Compound  Case  Functional  Remark  Result
the first intermediate in the aqueous cleavage of the V-O bond of VO(OH)2-OVO(OH)2 (a cluster model of V2O5) by H2O2 (keeping its O-O bond)  3 further explicit waters, etchant at 1 mol/L, a path on which the metal first binds the new group; at this point: with the bond whole and a new group other than water on the metal  B3LYP-D4/C-PCM  -  V(central)–O(leaving) bond length 1.917 angstrom
interstitial H in a non-crystalline In-Ga-Zn mixed oxide (In:Ga:Zn = 1:1:2 by moles of metal)  q = -1, d(H–Ga) = 1.66 Å, d(H–Zn) = 1.78 Å, d_min(H···O) = 2.37 Å  r²SCAN  a learned potential made the glass; this method's wavenumbers just missed their lab check  highest harmonic wavenumber of H 1578 cm-1; q_Bader(H) -0.46 e
reaction WF4Cl2(g) + e⁻ → WF4Cl⁺(g) + Cl(g) + 2e⁻  -  B2GP-PLYP-D3(BJ)//ωB97X-D3(BJ)  not checked against measurements  thermochemical threshold Eth(0 K) 11.77 eV
dysprosium-doped HfO2, monoclinic P21/c polymorph, 6.25% cation-site substitution, 1.56% of O sites vacant as compensation  cell and ions relaxed to zero stress, single Hf30Dy2O63 SQS cell  r²SCAN  not checked against measurements  shortest edge length of the pseudo-cubic unit cell 5.151 angstrom; intermediate pseudocubic lattice parameter 5.191 angstrom; maximum pseudocubic lattice parameter 5.320 angstrom
the gas-phase dissociative electron attachment e⁻ + GeFBr3 → GeBr3⁻ + F  -  r2SCAN-D4//ωB97X-D3(BJ)  not checked against measurements  thermochemical threshold Eth(0 K) 1.13 eV
reaction TaBr* + H* → Ta* + HBr* on N-terminated ε-TaN(10-11)  -  RPBE//rev-vdW-DF2  a much lower path may exist; no saddle, and the path may rise further  energy of the highest point on the proposed path relative to the reactants adsorbed separately 3.95 eV
the reaction 1/2 [NiCl2]2(g) + Si3H8(g) → NiSi2(s) + SiCl2(g) + 4 H2(g)  -  rev-vdW-DF2  this method missed its lab check, putting depositions too far uphill  ΔEel for the reaction -2.68 eV; reaction free energy ΔG(T = 200 °C, pi = 1 bar for each gas) -4.47 eV; reaction free energy ΔG(T = 300 °C, pi = 1 bar for each gas) -4.80 eV; reaction free energy ΔG(T = 400 °C, pi = 1 bar for each gas) -5.13 eV
gaseous BH  name: boron monohydride  ωB97M-V//ωB97X-D3(BJ)  -  B 2p contribution to the hole orbital after ionisation without geometry relaxation 44 %; B 2s contribution to the hole orbital after ionisation without geometry relaxation 39 %; H 1s contribution to the hole orbital after ionisation without geometry relaxation 10 %; residual weight of the vertically ionized orbital after projecting out the occupied free-atom shells 6 %; r_rms of the orbital vacated on vertical ionisation 1.3 angstrom
Nb5 cluster on W(110)  energetically preferred flat adsorption geometry  r2SCAN+rVV10  -  minimum Nb–Nb distance within the cluster 2.72 angstrom; nearest-neighbor distance to a surface W atom 2.56 angstrom; Bader net charge on the supported cluster (positive = electron-deficient) 1.25 e; net spin magnetisation of the cluster by Hirshfeld partitioning 0.6 Bohr magnetons; E_adh (vs. isolated cluster at its as-adsorbed geometry, positive if bound) 22.35 eV
the Σ99 (771)[1-10] symmetric tilt grain boundary in fcc Rh  -  r²SCAN  a lower structure may exist; may depend on the cell's size  radius of the largest interstitial hole, to the nearest nucleus 2.08 angstrom
gas-phase reaction MoOF4 + Si(NH2)(OSiH3)3 → Mo(NHSi(OSiH3)3)(OH)F4  second reactant: a molecular model of an amino group on oxide; surface modeled: silicon oxynitride  ωB97M-V//ωB97X-D3(BJ)  not checked against measurements  ΔrH(298 K) 53.2 kJ mol⁻¹; reaction Gibbs free energy (T = 100 °C, p = 1 bar) 129.0 kJ mol⁻¹; reaction Gibbs free energy (T = 200 °C, p = 1 bar) 149.9 kJ mol⁻¹; reaction Gibbs free energy (T = 300 °C, p = 1 bar) 170.7 kJ mol⁻¹; reaction Gibbs free energy (T = 400 °C, p = 1 bar) 191.4 kJ mol⁻¹
gas-phase ion-pair formation e⁻ + IrMe(CO) → Ir(CO)⁺ + CH3⁻ + e⁻  -  B2GP-PLYP-D3(BJ)//ωB97X-D3(BJ)  not checked against measurements; includes a large, rough spin-orbit shift  thermochemical threshold Eth(0 K) 11.23 eV